Simulation summary

When AlSb (F-43m) with Be on 3.12% of the Al sites (5.4×10²⁰ cm⁻³) (periodic array of neutral dopants, at the undoped r2SCAN+rVV10 lattice) is calculated with r²SCAN (remark: not checked against measurements), the mean stress-free linear lattice strain is -0.267 %, the (Δa/a)/N_dopant is -4.99 Å^3 and the calculated band gap change due to dopant-induced lattice strain alone is -0.011 eV.